Simulation summary

PBEsol gives monoclinic AgLiPb₂S₃ (Cm) a mean distance from the Ag site to its 4 nearest neighbours of 2.540 Å.
r2SCAN gives monoclinic Ag₂MgS₂SeSiTe (Cc) a mean distance from the Ag site to its 4 nearest neighbours of 2.665 Å.